First-principles data

Formula, Space group, Case, Theory, Remark, Result
gas-phase dissociation CH2ClCH2Cl⁺ → CH2Cl⁺ + CH2Cl, -, "parent molecule: 1,2-dichloroethane", ωB97M-V//ωB97X-D3(BJ), not checked against measurements, energy of dissociation at 0 K 1.80 eV
amorphous Al2O3 film surface with an areal OH density of 7.2/nm², -, "MoO2Cl2 adsorbed on a full inhibitor layer of butylphosphonic acid (bound by BuPO3H2 + OH* → PC4H10O3* + H2O; 5.4 per nm²), A = 1.11 nm² per cell", HSE06-D3(BJ)//r2SCAN+rVV10, not checked against measurements; one patch of a glass that a learned potential made; the reference layer relaxed to a lower form; the slab has a lower form, non-dissociative adsorption energy (negative if bound) -0.46 eV
the gas-phase abstraction In(CH3)3 + OH → In(CH2)(CH3)2 + H2O, -, -, transition-state theory with Eckart tunneling on CCSD(T)//ωB97X-D3(BJ), "this method's rates of abstraction were about tenfold off measurements; in ωB97M-V at 300 °C it's limited by collisions, so only an upper bound; overstated, as the saddle lies below the reactants; its basis overbinds saddles with such heavy atoms, so the barrier is probably too low", log10 of the high-pressure-limit rate constant (cm³ molecule⁻¹ s⁻¹) at 100 °C -9.2; log10 of the high-pressure-limit rate constant (cm³ molecule⁻¹ s⁻¹) at 200 °C -9.2; log10 of the high-pressure-limit rate constant (cm³ molecule⁻¹ s⁻¹) at 300 °C -9.2; log10 of the high-pressure-limit rate constant (cm³ molecule⁻¹ s⁻¹) at 400 °C -9.2
rock-salt MgO, -, "arsenic dopant on an oxygen site, 1×10²⁰ cm⁻³ of defects in the -1 charge state, neglecting phonon-carrier scattering", r2SCAN + T-matrix and Boltzmann transport, this method missed its lab check on dopants that give free carriers; the defect's scattering is probably a little low, lattice thermal conductivity κ_L at 200 K 51.0 W m-1 K-1; lattice thermal conductivity κ_L at 400 K 27.7 W m-1 K-1; lattice thermal conductivity κ_L at 600 K 19.1 W m-1 K-1
gas-phase reaction ZrCl3(NHiPr) → ZrHCl3 + HN=CMe2, -, -, transition-state theory on ωB97M-V//PBE0-D3(BJ), not checked against measurements; the saddle lies below the separated products, log10 k∞ (s⁻¹) at 200 °C -4.2; log10 k∞ (s⁻¹) at 300 °C -0.4; log10 k∞ (s⁻¹) at 400 °C 1.7
monoclinic HfO2, P21/c, "interstitial Ru, charge -1, spin 1/2, about C1 symmetry, nucleus: O with 3 Hf at 2.03 to 2.12 Å, 2.85 Å from the atom with the most spin", HSE, this charge is never the stable one, ¹⁷O Fermi contact term -17.4 MHz; ¹⁷O dipolar hyperfine coupling T (A∥ = a_iso + 2T) -6.01 MHz; C_Q(¹⁷O) -0.74 MHz; EFG asymmetry parameter η 0.86; site spin magnetisation (Voronoi-cell integration) 0.047 electrons; PAW-sphere s spin population of the atom 0.002 electrons
CH3NH adsorbed at the (011) face of PtSi with Si termination (axis convention b < a < c), -, -, rev-vdW-DF2, this method missed its lab check, "formation energy E_f with respect to gaseous CH4, NH3 and H2 -0.32 eV"
hydrogen–tellurium neutral-atom pair in isolation, -, "lowest electronic state found, relative to the separated-atom limit", scalar-relativistic CCSD(T), not checked against measurements, V(r = 0.25 Å) 687.7 eV; V(r = 0.3 Å) 463.5 eV; V(r = 0.35 Å) 320.4 eV; V(r = 0.4 Å) 227.3 eV; V(r = 0.45 Å) 165.7 eV; V(r = 0.5 Å) 123.7 eV
Ru(0001) (clean surface), -, "reaction HfCp2Me2 → C12H15Hf* + H* (by C-H scission; HfCp2Me2 = bis(cyclopentadienyl)dimethylhafnium), 1.01 nm² surface unit cell, gas-phase pressure of 10 Pa", transition-state theory on r2SCAN+rVV10, this method missed its lab check on sticking probabilities; a lower path may exist; with estimated vibrations, "log₁₀ of the Arrhenius prefactor for the surface reaction starting from the adsorbed state, in s⁻¹, at 250 °C 10.6; log10 of the surface reaction rate constant relative to the adsorbed state, k in s⁻¹, T = 250 °C 7.3"
normal Si-O bond near the amorphous SiO2/amorphous InGaZnO4 interface (model 2), -, "2.1 Å into the amorphous SiO2 from interface 1, total charge 0, reaction: Si-O + a free H atom → Si• + H-O", r2SCAN+rVV10, "one path at one site in one model; an end point may not be fully relaxed; a higher saddle may be missing; more than one step, with one saddle converged; not checked against measurements", energy of the transition state relative to the neutral site alone and a free H atom 0.72 eV
amorphous InGaZnO4 with a low mass density of 5.53 g cm⁻³, -, "O atom (bonded to 1 In, 1 Ga and 1 Zn; 3.03 Å from the defect) at interstitial H (charge -1; as a hydroxyl; nearest metals Ga at 2.4 Å, In at 2.6 Å, In at 2.8 Å, Ga at 2.8 Å and In at 2.8 Å)", HSE06 on r2SCAN geometries, "such values missed their lab check; a learned potential made the glass; the structure isn't a minimum in HSE06; metals trap two of the electrons, and in HSE06 such forms are almost never as stable as charge +1; includes a lasting rearrangement of the glass", NQCC C_Q for ¹⁷O 5.59 MHz
gas-phase dissociative ionization e⁻ + BMe2Br → BMeBr⁺ + CH3 + 2 e⁻, -, -, ωB97M-V//ωB97X-D3(BJ), not checked against measurements, thermochemical threshold at 0 K 11.04 eV
V-doped 2H-WSe2 (P63/mmc) with 3.12% of W sites substituted (5.0×10²⁰ cm⁻³), -, "layered crystal in bulk form, neutral dopant superlattice, r2SCAN+rVV10 cell parameters of the undoped host, SOC excluded", TASK on r2SCAN+rVV10 geometries, the same calculation in HSE06 missed its lab check; the sampled k-points may miss some valleys, Drude effective mass of the pure host with as many valence-band holes on a homogeneous negative background 0.837 m_e; unscreened free-carrier plasma energy of the dopant-free host under p-type jellium doping to the same carrier concentration 0.911 eV
the reaction HCHO* → CH2* + O* on Si-terminated hexagonal MoSi2(10-11), -, -, r2SCAN+rVV10//rev-vdW-DF2, the same calculation in rev-vdW-DF2 missed its lab check, activation barrier relative to the adsorbed reactant 1.14 eV; E_TS relative to the gas-phase reactant -1.07 eV
one scandium atom on an unsupported 1H-phase NbS2 monolayer with one sulfur vacancy on the upper side, -, -, rev-vdW-DF2, the same calculation in r2SCAN+rVV10 missed its lab check, "energy at the penetration transition state, referenced to the free atom -3.65 eV; E_f of the penetration transition state (μ_Sc = bulk Sc) 0.46 eV; energy of the penetration transition state referenced to the adatom on the pristine sheet 3.24 eV"
bare Ru(0001) versus amorphous HfO2 with 6.7 F per nm², -, "initial uptake of RuO4 with no inhibitor, p_precursor = 10 Pa", transition-state theory on optB88-vdW//r2SCAN+rVV10 (no better than guessing on published processes), "r2SCAN+rVV10 missed its lab check on sticking probabilities; first steps on ideal surfaces, not a film's selectivity; one patch of a glass that a learned potential made; the limits are for a further step that takes 1 s or no time; the slab has a lower form; this approach missed its lab check on selectivity; uptake on Ru(0001) may be too high", lower limit of log10 of the uptake rate on Ru(0001) over that on fluorinated HfO2 (150 °C) 13.9; lower limit of log10 of the uptake rate on Ru(0001) over that on fluorinated HfO2 (250 °C) 12.0; lower limit of log10 of the uptake rate on Ru(0001) over that on fluorinated HfO2 (350 °C) 10.8; upper limit of log10 of the uptake rate on Ru(0001) over that on fluorinated HfO2 (150 °C) 23.5; upper limit of log10 of the uptake rate on Ru(0001) over that on fluorinated HfO2 (250 °C) 22.2; upper limit of log10 of the uptake rate on Ru(0001) over that on fluorinated HfO2 (350 °C) 21.3